Calculated properties

We ran r2SCAN meta-GGA on scandium trialuminide [No. 221] (L12 structure, in tension along [110], other stresses relaxed) (remark: this method missed its lab check) and found that its ideal tensile strength σ_ideal at the first Cauchy stress maximum is 11.2 GPa and its theoretical strength as a fraction of the modulus of elasticity E is 0.056.

When the Σ7 (321)[-111] symmetric tilt grain boundary in bcc W (pulled along its normal at 0 K with the lateral lattice held, 60-site bicrystal 5.5 Å across at its narrowest with boundaries 13 Å apart, 450 eV cutoff) is calculated with RPBE (remark: not checked against measurements; usually a few % past an instability), the highest normal stress reached in ideal tensile deformation is 28.9 GPa.

We ran r2SCAN meta-GGA on Bi substituting for Al at the Σ7 (321)[-111] symmetric tilt grain boundary in fcc Al (one Bi atom per 0.30 nm² of boundary, pulled along its normal at 0 K with the lateral lattice held, 52-site bicrystal 4.9 Å across at its narrowest with boundaries 14 Å apart) (remark: not checked against measurements; a rearranged structure's, as it gave way in part first, so it may depend much on the loading steps; usually a few % past an instability) and found that its highest normal stress reached in ideal tensile deformation is 5.9 GPa.

We ran r2SCAN meta-GGA on lithium tantalate [No. 161] (LiNbO3-type structure, in tension along [2-1-10], other stresses relaxed) (remark: this method missed its lab check) and found that its ideal tensile strength σ_ideal at the first Cauchy stress maximum is 13.1 GPa and its theoretical strength as a fraction of the modulus of elasticity E is 0.061.

We ran HSE06 on r²SCAN geometries on an ordered alloy with Sn on 1 of 2 Ge sites in Ge [Fd-3m] (neutral GeSn cell of symmetry F-43m, in tension along [111], other stresses relaxed) (remark: not checked against measurements; a rough estimate, from a coarse k-mesh; earlier instabilities weren't tested) and found that its tensile σ_ideal (estimated at r2SCAN ε_peak) is 11.3 GPa.

We ran DFT (PBEsol) on iridium [No. 225] (under a constant hydrostatic pressure of 4 GPa, in tension along [100], other stresses relaxed, stress and strain counted from the hydrostatic state) (remark: not checked against measurements; in r2SCAN an instability sets in before the peak) and found that its ideal tensile strength σ_ideal at the first Cauchy stress maximum is 56.0 GPa and its engineering strain corresponding to the ideal tensile strength is 27.5 %.

When Rh [Fm-3m] (under a constant hydrostatic tension of 2 GPa, in tension along [111], other stresses relaxed, stress and strain counted from the hydrostatic state) is calculated with DFT (PBEsol) (remark: not checked against measurements; in r2SCAN an instability sets in before the peak), the ideal tensile strength σ_ideal at the first Cauchy stress maximum is 41.3 GPa and the engineering strain corresponding to the ideal tensile strength is 20 %.

We ran RPBE on an ordered alloy with Sc on 1 of 4 Ga sites in GaN [P63mc] (wurtzite structure, neutral Ga3ScN4 cell of symmetry P3m1, Sc fills whole (0001) planes, in tension along [0001], other stresses relaxed) (remark: not checked against measurements; earlier instabilities weren't tested) and found that its ideal tensile strength σ_ideal at the first Cauchy stress maximum is 23.6 GPa, its engineering strain corresponding to the ideal tensile strength is 13.8 % and its Δσ_ideal/σ_ideal(pure host) is -9.8 %.

When La2O3 [P-3m1] (A-type structure, in tension along [0001], other stresses relaxed) is calculated with r2SCAN meta-GGA (remark: this method missed its lab check), the ideal tensile strength σ_ideal at the first Cauchy stress maximum is 11.3 GPa and the theoretical strength as a fraction of the modulus of elasticity E is 0.124.

We ran HSE06 on r²SCAN geometries on alumina [No. 167] (corundum-type structure, in tension along [2-1-13], other stresses relaxed) (remark: the same calculation in r2SCAN missed its lab check) and found that its tensile σ_ideal (estimated at r2SCAN ε_peak) is 26.1 GPa.

When the (101)[010] symmetric tilt grain boundary in C11b WSi2 (pulled along its normal at 0 K with the lateral lattice held, 24-site bicrystal 3.2 Å across at its narrowest with boundaries 12 Å apart, 450 eV cutoff) is calculated with r2SCAN meta-GGA (remark: not checked against measurements; usually a few % past an instability), the highest normal stress reached in ideal tensile deformation is 41.2 GPa.

We ran DFT (PBEsol) on silicon [No. 227] (in tension along [211], other stresses relaxed) (remark: the same calculation in r2SCAN missed its lab check) and found that its ideal tensile strength σ_ideal at the first Cauchy stress maximum is 20.3 GPa.

When gallium arsenide [No. 216] (in tension along [210], other stresses relaxed) is calculated with DFT (PBEsol) (remark: the same calculation in r2SCAN missed its lab check), the ideal tensile strength σ_ideal at the first Cauchy stress maximum is 12.7 GPa.

We ran r2SCAN meta-GGA on an ordered alloy with In on 1 of 8 Al sites in AlN [P63mc] (wurtzite structure, neutral Al7InN8 cell of symmetry P3m1, in tension along [0001], other stresses relaxed) (remark: not checked against measurements; earlier instabilities weren't tested) and found that its ideal tensile strength σ_ideal at the first Cauchy stress maximum is 36.6 GPa, its engineering strain corresponding to the ideal tensile strength is 14 % and its Δσ_ideal/σ_ideal(pure host) is -14.3 %.

When SiO2 [P3121] (α-quartz structure, in tension along [0001], other stresses relaxed) is calculated with HSE06 on r²SCAN geometries (remark: the same calculation in r2SCAN missed its lab check; in r2SCAN an instability sets in before the peak), the tensile σ_ideal (estimated at r2SCAN ε_peak) is 84.8 GPa.

We ran RPBE on indium antimonide [No. 216] (in tension along [111], other stresses relaxed) (remark: the same calculation in r2SCAN missed its lab check) and found that its ideal tensile strength σ_ideal at the first Cauchy stress maximum is 5.69 GPa.